First-principles data

With GGA-PBEsol, we obtain for the (11-21) surface of SrLaNi8B2 [P6/mmm] (no spin) an E_surf of 1.97 J m-2. With r2SCAN with the RPA's correction, we obtain for a neutral vacancy on the sulfur sublattice in Al₂GeS [I4̄2d] a RPA-corrected sulfur vacancy formation energy of 4.46 eV.